compound & case & method & remark & ¹⁷O NMR quadrupolar coupling parameter C_Q [MHz] & electric field gradient asymmetry parameter \\
\hline
InGaZnO₄ in a low-density amorphous state at 5.53 g/cm³ & O atom (bonded to 4 In; 2.54 Å from the defect) at interstitial H (charge -1; as a hydroxyl; nearest metals In at 2.5 Å, Ga at 2.6 Å, In at 2.8 Å, In at 2.8 Å and Zn at 2.9 Å) & r²SCAN & such values missed their lab check; a learned potential made the glass; it may ionize in a larger cell; metals trap two of the electrons, and in HSE06 such forms are almost never as stable as charge +1 & -1.57 & 0.65 \\